RPBE//rev-vdW-DF2 predicts that the reaction TaHCp2(NH)* → TaCp2(NH)* + H* on N-terminated ε-TaN(10-11) has an ETS − EIS, with the adsorbed reactant as initial state of 0.10 eV. r2SCAN predicts that an O atom (bonded to 3 In and 1 Ga; 3.72 Å from the defect) at interstitial H (charge -1; as a hydroxyl; nearest metals Ga at 2.3 Å, In at 2.6 Å, In at 2.8 Å, Ga at 3.0 Å and In at 3.3 Å) in amorphous In-Ga oxide (In:Ga = 3:1) (remark: not checked against measurements; a learned potential made the glass; the structure isn't a minimum in HSE06; it may ionize in a larger cell; metals trap two of the electrons, and in HSE06 such forms are almost never as stable as charge +1; includes a lasting rearrangement of the glass; without the cell's charged background, about 0.2 eV higher per unit of positive charge; with the core hole its sign may differ) has an O 1s binding energy shift in the initial-state approximation, relative to the O mean in the pristine film of -0.05 eV and an initial-state ΔBE(O 1s) vs. the same atom without the defect of -0.02 eV. DD-r²SCAN gives Li on Ga's site next to interstitial H in β-Ga2O3 (C2/m) (on the Ga site with 4 O neighbours at a mean 1.84 Å, net spin 1 μB at charge 0 and 0 μB at charge -1) (remark: the host also self-traps holes; such values missed their lab check) a FWHM at 0 K of the luminescence from hole capture by a centre of charge -1 of 0.57 eV. PBEsol predicts that Cl migration by the interstitial mechanism in alpha-quartz GeO2 (P3121) (path: the lowest for long-range travel along one line, charge +1) (remark: not checked against measurements) has a lowest principal value of the elastic dipole difference, saddle point minus orientation-averaged ground state (positive = expansive) of -2.1 eV, a ΔP2 (ΔP1 ≤ ΔP2 ≤ ΔP3), principal values of the saddle-point elastic dipole minus the orientation-averaged ground-state dipole, positive = expansive of 3.2 eV and a max. principal value of the migration dipole tensor, transition state minus orientational average of the ground state (> 0 for expansion) of 4.9 eV.